DFT results

According to DFT-LDA, Pb3SSe2 in C2/m, no. 12 (+2.4% biaxial strain in the (001) plane) has a strain energy of 7.827 meV atom⁻¹ and a ⟨σ∥⟩ (tension positive) of 1.954 GPa.
At the PET-OMat-S (machine-learned potential) level, Na4FeO3 in Cc (+2% uniaxial strain along [001]) shows a strain energy of 1.132 meV atom⁻¹ and a uniaxial stress (tension positive) of 1.153 GPa.
At the MACE-MPA-0 (machine-learned potential) level, HfZrN2 in P4/mmm, no. 123 (+1.6% biaxial strain in the (001) plane) shows a strain energy of 9.791 meV atom⁻¹ and a ⟨σ∥⟩ (tension positive) of 7.893 GPa.
According to DFT (PBEsol), InAlPAs in R3m, no. 160 (+2% biaxial strain in the (0001) plane) has a strain energy of 8.267 meV atom⁻¹ and a ⟨σ∥⟩ (tension positive) of 2.681 GPa.
At the MACE-MPA-0 (machine-learned potential) level, WMoN2 in Imm2 (+1% uniaxial strain along [010]) shows a strain energy of 2.549 meV atom⁻¹ and a uniaxial stress (tension positive) of 8.178 GPa.
According to PET-OMAD-S (machine-learned potential), ZrTaMn in Imma, no. 74 (-3% biaxial strain in the (010) plane, other dimensions held) has a strain energy of 37.18 meV atom⁻¹ and a ⟨σ∥⟩ (tension positive) of -13.12 GPa.
At the PET-MAD-S 1.6 (machine-learned potential) level, β-sodium disulfide (+1.5% biaxial strain in the (11-20) plane) shows a strain energy of 1.775 meV atom⁻¹ and a ⟨σ∥⟩ (tension positive) of 0.825 GPa.
At the SevenNet-0+D3(BJ) (machine-learned potential) level, RbGa3 in I-4m2, no. 119 (-1.2% biaxial strain in the (100) plane) shows a strain energy of 1.037 meV atom⁻¹ and a ⟨σ∥⟩ (tension positive) of -0.567 GPa.
According to PET-OMat-S (machine-learned potential), CoAgCu3 in I4mm, no. 107 (+0.8% biaxial strain in the (001) plane) has a strain energy of 0.530 meV atom⁻¹ and a ⟨σ∥⟩ (tension positive) of 0.794 GPa.
According to DFT (PBEsol), InAl3O6 in R32, no. 155 (+1% biaxial strain in the (0001) plane) has a strain energy of 2.755 meV atom⁻¹ and a ⟨σ∥⟩ (tension positive) of 4.792 GPa.
According to DFT (PBEsol), SiSn in P63mc, no. 186 (+2% uniaxial strain along [1-100], other dimensions held) has a strain energy of 3.704 meV atom⁻¹ and a uniaxial stress (tension positive) of 2.160 GPa.
At the PBEsol+D3(BJ) level, rock-salt potassium fluoride (+3.6% biaxial strain in the (111) plane, other dimensions held) shows a strain energy of 11.87 meV atom⁻¹ and a ⟨σ∥⟩ (tension positive) of 2.722 GPa.
At the DFT (PBEsol) level, CdHgPBr in Pmm2, no. 25 (+1.5% uniaxial strain along [010], other dimensions held) shows a strain energy of 1.965 meV atom⁻¹ and a uniaxial stress (tension positive) of 1.558 GPa.
At the MACE-MPA-0+D3(BJ) (machine-learned potential) level, InGaAl2O6 in R3, no. 146 (+0.8% biaxial strain in the (0001) plane) shows a strain energy of 1.785 meV atom⁻¹ and a ⟨σ∥⟩ (tension positive) of 3.613 GPa.
At the EAM (force field) level, CoAg2Al in P3m1 (-0.75% uniaxial strain along [11-20]) shows a strain energy of 0.357 meV atom⁻¹ and a uniaxial stress (tension positive) of -0.989 GPa.
At the DFT (PBEsol) level, InCu7O4 in P2/m, no. 10 (+2% uniaxial strain along [001]) shows a strain energy of 0.814 meV atom⁻¹ and a uniaxial stress (tension positive) of 0.947 GPa.
According to optB88-vdW, GeSi2O6 in C222, no. 21 (+2% uniaxial strain along [100]) has a strain energy of 1.990 meV atom⁻¹ and a uniaxial stress (tension positive) of 2.201 GPa.
According to non-SCC DFTB (tight binding), α-quartz silicon dioxide in P3221, no. 154 (+1.6% biaxial strain in the (0001) plane, other dimensions held) has a strain energy of 1.399 meV atom⁻¹ and a ⟨σ∥⟩ (tension positive) of 1.133 GPa.
According to PET-OMAD-S (machine-learned potential), monoclinic GaAlO3 in C2/m (+1.8% shear strain between [010] and [001]) has a strain energy of 0.548 meV atom⁻¹ and a σ_shear of 1.006 GPa.
According to MACE-MPA-0 (machine-learned potential), CoFe3 in P4/mmm, no. 123 (+1.5% biaxial strain in the (001) plane) has a strain energy of 5.099 meV atom⁻¹ and a ⟨σ∥⟩ (tension positive) of 4.616 GPa.
According to PET-OMat-S (machine-learned potential), Ta3S4 in C2/m, no. 12 (-1% uniaxial strain along [100]) has a strain energy of 0.739 meV atom⁻¹ and a uniaxial stress (tension positive) of -1.360 GPa.
At the PBE+D3(BJ) level, CdBiO2Cl in P21/m, no. 11 (+0.5% uniaxial strain along [001]) shows a strain energy of 0.083 meV atom⁻¹ and a uniaxial stress (tension positive) of 0.309 GPa.
At the MACE-MPA-0+D3(BJ) (machine-learned potential) level, Cu2InGaO4 in P-3m1, no. 164 (-2.4% biaxial strain in the (0001) plane) shows a strain energy of 9.327 meV atom⁻¹ and a ⟨σ∥⟩ (tension positive) of -4.984 GPa.
At the r2SCAN+D3(BJ) level, SnSSe in P3m1, no. 156 (+2.4% biaxial strain in the (0001) plane, other dimensions held) shows a strain energy of 12.69 meV atom⁻¹ and a ⟨σ∥⟩ (tension positive) of 3.329 GPa.